{"formula": "HfNi8Y3", "sg": "R3m", "case": "point defect V_Y⁰ (next to 3 Hf, 12 Ni and 1 Y), 36-atom cell, chemical potentials of the pure elements", "xc": "HSE06", "remark": "doubtful: it includes the strain energy of another functional's geometry", "ΔEf [eV]": -0.65}
{"formula": "Mg5Ga4Al4", "sg": "I4/m", "case": "(100) surface, 7.7 Å film", "xc": "PBEsol", "surface energy per unit area [J m-2]": 0.93}
{"formula": "Hf5Ru4V", "sg": "P4/mmm", "case": "(1 0 1)-oriented surface, 12.6 Å thick", "xc": "PBEsol", "remark": "not the ground state; doubtful", "WF [eV]": 3.84}
{"formula": "Zn4Hg4TeSSe6", "sg": "Pm", "xc": "HSE06", "ΔEf [eV per atom]": -0.54}